DFT results

r2SCAN+D4 predicts that CICl₄ (space group I4/mmm) has a Vzz(Cl) of 41.30 10²¹ V/m², a ηQ(Cl) of 0.01, a chlorine-35 nuclear quadrupole resonance (NQR) frequency of 40.79 MHz and a ³⁵Cl nuclear quadrupole coupling constant of 81.58 MHz.